According to PBEsol on rescaled r2SCAN geometries, (111) cleavage through a layer of substitutional La on Ir sites in Ir (iridium) (space group Fm-3m, no. 225) (lanthanum sheet concentration 3.91/nm², equivalent to 1 in every 4 primitive planar cells, neutral supercell, split at an interlayer distance of 2.22 Å) (remark: the same calculation in r2SCAN missed its lab check; may be of another magnetic state) has a change in the relaxed work of separation per La atom (its segregation energy from the crystal to the new surface, negative if it embrittles) of -3.99 eV and a relative change in the relaxed work of separation (from the pure crystal's) of -47.2 %.